Within r2SCAN+rVV10 with HSE06 band edges, P63/mmc MoSe2(0001) on P42/mbc SeO2(100) is found to have a ΔE_v (film relative to the substrate) of 3.95 eV and a ΔE_c (film relative to the substrate) of 0.331 eV.
Within HSE06 with spin–orbit coupling, the In₀.₁₂₅Al₀.₈₇₅N/Al₀.₈₇₅Ga₀.₁₂₅N heterojunction, (0001) orientation, at the in-plane lattice constant of AlN (remark: this method failed a lab check: barrier for holes) is found to have a ΔE_v (first layer relative to the second layer) of 0.256 eV.
Within r2SCAN+rVV10, P4/nmm PrOBr(001) on Fm-3m MgO(100) is found to have a separation work of 0.291 J/m², a shortest interatomic distance across the interface of 3.07 Å and an interface dipole potential of -0.236 eV.
Within a dielectric-dependent hybrid with spin–orbit coupling, the SrSnO₃/SrHfO₃ heterojunction, (001) orientation, at the in-plane lattice constant of SrSnO₃ (remark: this method failed a lab check: barrier for electrons) is found to have a ΔE_c (second layer relative to the first layer) of 2.26 eV.
Within r2SCAN+rVV10, the Pnma LaScO₃ (100)/P4mm BaTiO₃ (110) interface is found to have a separation work of 2.82 J/m², a shortest interatomic distance across the interface of 1.96 Å and an interface dipole potential of -0.143 eV.
Mn₅Ni₈Sn₃ (R3̄m) was studied in DFT (r2SCAN), where its maximum on-site magnetic moment equals 3.82 μB, its volume magnetization μ_0M equals 1.25 T, its abs(P(E_F)) equals 34 % and its magnetic energy difference ΔE = E_other − E_FM (lowest-energy other order) equals 10 meV per magnetic atom.
Within r2SCAN+rVV10, the Cmcm MgTi₂O₅ (110)/P2/c ScNbO₄ (010) interface is found to have a separation work of 1.35 J/m², a shortest interatomic distance across the interface of 2.02 Å and an interface dipole potential of -0.0460 eV.
Immm RbO(001) on F-43m GaAs(100) was studied in r2SCAN+rVV10 with HSE06 band edges, where its ΔE_v (film relative to the substrate) equals 0.194 eV and its ΔE_c (film relative to the substrate) equals 2.39 eV.
Within DFT (r2SCAN), ordered Ta₀.₅Nb₀.₅O₂ (I4₁) is found to have a magnetization M of 0.00 μB per atom.
Within r2SCAN+rVV10 with HSE06 band edges, a C2/m Ni₃Sn₄ (100) contact on I4/mmm SrO₂ (001) (remark: this method failed a lab check: a barrier's change between two metals on one substrate) is found to have a Schottky barrier height for electrons of 2.56 eV and a Schottky barrier height for holes of 2.15 eV.
the ZrSi/BeTe (001) interface was studied in r2SCAN with HSE06 band edges (remark: this method failed a lab check: a barrier's change between two contacts on one III–V crystal; this method failed a lab check: a barrier's change between two nitrides or other such compounds on Si or Ge), where its Schottky barrier height for electrons equals 1.55 eV and its Schottky barrier height for holes equals 0.854 eV.
ε-Au₃In was studied in DFT (r2SCAN), where its formation energy equals -0.14 eV/atom.
the Fm3̄m MgSe (100)/F4̄3m InP (100) interface was studied in r2SCAN+rVV10, where its separation work equals 0.479 J/m², its shortest interatomic distance across the interface equals 2.65 Å and its interface dipole potential equals -0.377 eV.
Within r2SCAN+rVV10, the Pm3̄m TbMg (100)/P6̄m2 WC (101̄1) interface, lattice match 3 is found to have a separation work of 3.78 J/m², a shortest interatomic distance across the interface of 2.47 Å and a contact potential across the interface of -1.34 eV.
Within HSE06 with spin–orbit coupling, the In₀.₁₂₅Ga₀.₈₇₅As₀.₁₂₅P₀.₈₇₅/Al₀.₂₅Ga₀.₇₅As heterojunction, (001) orientation, at the in-plane lattice constant of GaAs is found to have a ΔE_c (second layer relative to the first layer) of -0.0129 eV, a ΔE_v (first layer relative to the second layer) of -0.135 eV, a calculated energy gap of the first layer of 1.77 eV and a calculated energy gap of the second layer of 1.62 eV.
the Fm3̄m TaC (100)/F4̄3m CuBr (110) interface was studied in r2SCAN+rVV10, where its shortest interatomic distance across the interface equals 1.91 Å and its interface dipole potential equals -0.805 eV.
the Fm3̄m ZrC (100)/P6₃/mmc Ru (0001) interface was studied in r2SCAN+rVV10, where its separation work equals 3.28 J/m², its shortest interatomic distance across the interface equals 2.15 Å and its contact potential across the interface equals -1.12 eV.
Within r2SCAN+rVV10, two-layer Mg₃Si₂O₅(OH)₄ (bulk space group 185) (remark: this method failed a lab check: normal stiffness) is found to have a normal stiffness per unit area of 77.3 GPa/nm.
P63/mmc Dy(0001) on P63/mmc Zr2N2S(0001) was studied in r2SCAN+rVV10 with HSE06 band edges (remark: this method failed a lab check: a barrier's change between two metals on one substrate; 4f levels left out), where its Schottky barrier height for electrons equals -0.251 eV and its Schottky barrier height for holes equals 1.68 eV.
the R3̄m KLaS₂ (0001)/Pnnm Bi₂O₂S (110) interface was studied in r2SCAN+rVV10, where its separation work equals 0.376 J/m², its shortest interatomic distance across the interface equals 2.62 Å and its interface dipole potential equals -1.54 eV.
Within r2SCAN+rVV10, the R3̄ ZnPtF₆ (011̄2)/R3̄c Al₂O₃ (0001) interface is found to have a separation work of 0.772 J/m², a shortest interatomic distance across the interface of 1.72 Å and an interface dipole potential of 1.36 eV.
I41/amd TiO2(101) on Cmcm Ta3N5(001) was studied in r2SCAN+rVV10, where its separation work equals 2.16 J/m², its shortest interatomic distance across the interface equals 1.91 Å and its interface dipole potential equals 1.63 eV.
Within r2SCAN+rVV10, the Fm3̄m Ag (100)/Pnma BiCuS₂ (001) interface (remark: this method failed a lab check: work of separation) is found to have a separation work of 0.917 J/m².
a bilayer with HgI₂ on top of In2Se3-tet was studied in r2SCAN+rVV10, where its interlayer binding energy per unit area equals 9.15 meV Å⁻², its interface spacing equals 3.61 Å and its interface dipole energy equals 0.0180 eV.
Within r2SCAN+rVV10, the Cmcm TiSi₂ (010)/P4₂/mnm IrO₂ (110) interface, lattice match 2 is found to have a separation work of 3.62 J/m², a shortest interatomic distance across the interface of 1.79 Å and a contact potential across the interface of -2.01 eV.
Within r2SCAN+rVV10, the I4/mmm ZrAl₃ (001)/I4/mmm Ba₂ZrS₄ (001) interface (remark: this method failed a lab check: work of separation) is found to have a separation work of 1.05 J/m².
Within r2SCAN+rVV10, P4/nmm BiOCl(001) on P63/mmc WSe2(0001) is found to have a separation work of 0.268 J/m², a shortest interatomic distance across the interface of 3.53 Å and an interface dipole potential of -0.00723 eV.
the Pm3̄m LaMg (100)/P6₃/mmc VP (101̄0) interface was studied in r2SCAN+rVV10, where its separation work equals 2.41 J/m², its shortest interatomic distance across the interface equals 2.77 Å and its contact potential across the interface equals -2.38 eV.
the Im3̄m Nb (110)/R3̄c NdAlO₃ (101̄4) interface was studied in r2SCAN+rVV10 (remark: this method failed a lab check: work of separation), where its separation work equals 2.01 J/m².
a Fm3̄m ErAs (100) contact on I4/mcm Ba₃TiS₅ (001) was studied in r2SCAN+rVV10 with HSE06 band edges (remark: this method failed a lab check: a barrier's change between two metals on one substrate; 4f levels left out), where its Schottky barrier height for electrons equals 1.19 eV and its Schottky barrier height for holes equals 1.01 eV.
Within r2SCAN+rVV10, the Im3̄m Fe (110)/P6₃/mmc Tc (0001) interface is found to have a separation work of 4.88 J/m², a shortest interatomic distance across the interface of 2.43 Å and a contact potential across the interface of 0.362 eV.
Within r2SCAN+rVV10 with HSE06 band edges, P42/nmc ZrO2(001) on Ibam Ba2ZnBi2(010) is found to have a ΔE_v (film relative to the substrate) of -5.38 eV and a ΔE_c (film relative to the substrate) of 0.280 eV.